DFT results

Crystal  Theory  Remark  Result
gas-phase reaction Ta(nPr)F4 → TaHF4 + propene  r2SCAN-D4//PBE0-D3(BJ)  not checked against measurements  reaction enthalpy at 298 K 136.0 kJ/mol
vapor-phase ligand metathesis of SnCl2 with Zn(C2H5)2 giving Sn(C2H5)Cl and Zn(C2H5)Cl  PBE0-D3(BJ)//ωB97X-D3(BJ)  not checked against measurements  enthalpy of reaction at 298 K -8.1 kJ/mol